First-principles data

Within rev-vdW-DF2, Al(EtCp) adsorbed on Al-terminated Ni2Al3(10-11) is found to have a shortest bond from adsorbate Al to surface Al of 2.69 Å, a longest C-C bond length within the adsorbate of 1.53 Å and a longest Al-C bond length within the adsorbate of 2.38 Å. Al(dmap) adsorbed on Al-terminated NiAl(100) (dmap: 1-dimethylamino-2-propoxide) was studied in rev-vdW-DF2, where its shortest bond from adsorbate Al to surface Al equals 2.58 Å, its shortest bond from adsorbate O to surface Al equals 1.89 Å, its longest C-C bond length within the adsorbate equals 1.53 Å, its Al-O bond length within the adsorbate equals 1.91 Å, its C-O bond length within the adsorbate equals 1.44 Å and its Al-N bond length within the adsorbate equals 2.08 Å. AlH(CH3)2 adsorbed on Al-terminated RuAl(100) precovered with 1.9 dmbd per nm² (1.61 nm² cell, dmbd: 2,3-dimethylbutadiene) was studied in rev-vdW-DF2, where its shortest bond from adsorbate Al to surface Al equals 2.59 Å, its shortest bond from adsorbate Al to surface Ru equals 2.68 Å, its shortest bond from adsorbate C to surface Al equals 2.34 Å, its shortest bond from adsorbate H to surface Al equals 1.76 Å, its longest Al-C bond length within the adsorbate equals 2.07 Å and its Al-H bond length within the adsorbate equals 1.72 Å. Within rev-vdW-DF2, the Al(CH3)2 adsorbate on the Al3Sc(111) slab with mixed Al–Sc termination and a pre-existing adlayer of 8.6 CH3 units per nm² (1.16 nm² cell) is found to have a shortest bond from adsorbate Al to surface Al of 2.68 Å, a longest Al-C bond length within the adsorbate of 2.00 Å and a C-H bond length within the adsorbate of 1.10 Å. Within rev-vdW-DF2, AlH(CH3) adsorbed on Al-terminated γ-TiAl(110) precovered with 7.3 Br per nm² (1.37 nm² cell) (remark: the surface itself rearranges; the layer rearranges into a lower form than its reference; an adsorbed state may be short-lived; the layer has a lower arrangement that the search missed; may include a further rebuilding of the surface) is found to have a shortest bond from adsorbate Al to surface Al of 2.63 Å, a shortest bond from adsorbate Al to surface Ti of 2.85 Å, a shortest bond from adsorbate H to surface Ti of 1.85 Å, a Al-C bond length within the adsorbate of 1.97 Å, a C-H bond length within the adsorbate of 1.10 Å and a Al-H bond length within the adsorbate of 1.95 Å.